DFT results

rev-vdW-DF2 run on surface dissociation of adsorbed I2 to 2 adsorbed I atoms on the aluminum-terminated (101̄1) facet of Ni₂Al₃ (remark: this method missed its lab check; no saddle, as the path falls straight to the products; a reactant or product has no intact minimum) finished: energy of the proposed path's top relative to the gas-phase reactant = -1.71 eV
r²SCAN run on Sn at the Σ3 (111)[1-10] symmetric tilt grain boundary (coherent twin) in fcc Ir, substituting for Ir, 3.12 solute atoms per nm² finished: shortest Sn-Ir distance = 2.73 Å, Bader charge of the Sn solute = 1.17 e, expansion normal to the boundary, relative to the clean one = 0.09 Å
r2SCAN+rVV10 run on SiO₂(101) (α-cristobalite, 4.9 single silanols/nm²), gain peak (mostly the O-H stretch of hydrogen-bonded OH bonded to Si; the lower in wavenumber of 2 such) in the infrared difference spectrum (after less before, reacting groups only, field normal to the surface, 20 cm-1 line width) of the step Ge-O-H* + HfCl4 → Ge-O-HfCl3* + HCl (earlier: GeCl4 binds at O-H and loses Cl as HCl, then H2O replaces the grafted group's Cl with OH, releasing HCl (three times)), cell covering 1.6 square nanometres (remark: such values missed their lab check in r2SCAN+rVV10; the product may have lower forms) finished: harmonic wavenumber = 3489 cm-1
DD-PBE0 on HSE06 geometries run on wurtzite AlN (space group P63mc), Ca on Al's site next to Zr on Al's site, charge -1, spin 1/2, about Cs symmetry, nucleus: Al with 4 N at 1.87 to 1.92 Å, 3.0 Å from the atom with the most spin finished: quadrupole coupling eQVzz/h of ²⁷Al = -2.73 MHz, net spin on the atom (in its Voronoi cell) = 0.018 electrons
r²SCAN run on near-interface Ga dangling bond backed by three N, HfO₂ on GaN(0001), 0.7 Å into the GaN from interface 1, the Ga face, (0001), of GaN against HfO2, total charge 0, reaction: Ga-H + H2O → Ga-OH + H2 (remark: one path at one site in one model; only H's modes are counted, with one too many at the saddle; not checked against measurements) finished: zero-point correction to the forward barrier (with hydrogen) = -0.125 eV, zero-point correction to the forward barrier (with deuterium) = -0.088 eV, zero-point correction to the reverse barrier (with hydrogen) = -0.020 eV, zero-point correction to the reverse barrier (with deuterium) = -0.014 eV, zero-point correction to the reaction energy (with hydrogen) = -0.105 eV, zero-point correction to the reaction energy (with deuterium) = -0.074 eV
harmonic transition-state theory on optB88-vdW//rev-vdW-DF2 run on *BI₃ → *BI₂ + *I over Mo(321) (remark: the same calculation in rev-vdW-DF2 missed its lab check on barriers; the saddle is mainly another motion than the bond's breaking; a reactant or product has no intact minimum; further bonds break past the saddle) finished: log10 of the reaction probability per collision from the gas (300 °C) = 0.0
r2SCAN+rVV10//rev-vdW-DF2 run on reaction Ru(Me-amd)2(CO)2* → Ru(Me-amd)2(CO)* + CO* on Ru(0001) precovered with 10.1 H per nm², 1.59 nm² cell, Me-amd: N,N'-dimethylacetamidinate (remark: the same calculation in rev-vdW-DF2 missed its lab check on clean surfaces' barriers; the search may have missed a lower arrangement of the layer; the clean surface was searched harder than the layer) finished: energy of the transition state less that on the clean surface, both relative to the gas = 1.25 eV
DD-PBE0 on HSE06 geometries run on ferroelectric orthorhombic HfO₂, La-Mg pair (LaHf–MgHf), charge 0, spin 1/2, about C1 symmetry, nucleus: O with 2 Hf at 2.03 Å and 1 La at 2.37 Å, 2.54 Å from the atom with the most spin (remark: the electron may be partly the host's own; the sign means little, as η is near 1) finished: quadrupole coupling eQVzz/h of ¹⁷O = 1.06 MHz
r²SCAN run on a-In–Ga–Zn–O with cation ratio In:Ga:Zn = 5:1:6, O atom (bonded to 2 In and 1 Zn; 2.76 Å from the defect) at an O vacancy with one H 2.5 Å away (charge -1; as H on metal; the missing O was bonded to 3 In; the metals nearest to the vacant site are In at 1.9 Å, In at 2.2 Å, In at 2.4 Å, In at 2.5 Å and Ga at 3.6 Å) (remark: not checked against measurements; a learned potential made the glass; it may ionize in a larger cell; metals trap two of the electrons, and in HSE06 such forms are almost never as stable as charge +1; includes a lasting rearrangement of the glass; without the cell's charged background, about 0.2 eV higher per unit of positive charge; with the core hole its sign may differ) finished: initial-state O 1s binding-energy shift (relative to its element's mean in the defect-free film) = -0.08 eV, initial-state O 1s binding-energy shift (relative to the same atom without the defect) = 0.04 eV
GGA-PBEsol run on Al (space group Fm3̄m), randomly placed Br atoms on Al sites, 2.9 defects per 100 lattice sites (remark: many defects may have changed form on relaxing) finished: density of states at the Fermi level = 0.41 states/(eV atom)
HSE06-D3(BJ)//r2SCAN+rVV10 run on β-Si₃N₄(0001) with surface group densities of 6.0 nm⁻² for NH₂ and 6.0 nm⁻² for NH, etch step (*N)2(*NH)Si(OH) + H2O(g) + NH3(g) → (*N)2Si(OH)2···*NH2 + NH3(g) (H2O adding across the Si-N back bond (to *NH), with NH3 as the proton's relay), computational cell spanning 1.50 nm² in the surface plane (remark: the saddle covers only a later part of the step) finished: theoretical gap of the thin slab with its surface states (at the transition state) = 4.14 eV
RPBE on r2SCAN+rVV10 geometries run on Ru(0001)/HfO₂(100)/Ru(0001) heterostructure in short circuit with HfO₂ in the P42/nmc phase, 8 cation planes thick, clamped to the polar phase's lattice, pseudocubic indices, fourfold axis in the plane along the polar phase's long axis, hcp Ru strained to fit the film, abrupt single-domain model (remark: not checked against measurements; the electrode is strained by up to 6.4%; the film's middle turned polar) finished: energy relative to the same capacitor with a polar film = 60 meV per formula unit